Pd4Se (space group P-421c), +3.6% [001] uniaxial strain
functional: HSE
atomic volume: 15.8 A^3/atom

MoGa2Al (space group I4/mmm)
functional: PET-OMat-S (machine-learned potential)
atomic volume: 15.3 A^3/atom

BaCaZnTe3 (space group Cmcm)
functional: HSE
atomic volume: 33.8 A^3/atom

Al5Bi2AsSe3 (space group Pmm2)
functional: HSE
atomic volume: 28.2 A^3/atom

WNi3Ga2 (space group P4/mmm)
functional: GGA-PBEsol
atomic volume: 12.2 A^3/atom

Pt5SnSi (space group P4/mmm)
functional: r2SCAN+SOC
atomic volume: 15.9 A^3/atom

CsK2I3 (space group P-3m1)
functional: DFT-LDA
atomic volume: 42.5 A^3/atom

VIr2Rh (space group P4/mmm)
functional: PET-OMAD-S (machine-learned potential)
atomic volume: 13.5 A^3/atom

ordered Ba2CuAs0.5P0.5 (space group P2/m)
functional: r²SCAN
atomic volume: 37.6 A^3/atom

Sc4Zr2Al2ON (space group I4/mmm)
functional: PET-OMat-S (machine-learned potential)
atomic volume: 17.2 A^3/atom

Al2CO (space group P-4m2)
functional: SCAN+rVV10
atomic volume: 11.0 A^3/atom

Sc4CuPd3 (space group P4/mmm)
functional: GGA-PBEsol
atomic volume: 17.2 A^3/atom